First-principles data

monoclinic Zn4Mg2Se4TeS (Cm, no. 8) by HSE06 hybrid DFT -> energy relative to the composition-weighted average of MgZn2Se2Te and MgZn2Se2S in their Imm2 forms 9.043 meV atom⁻¹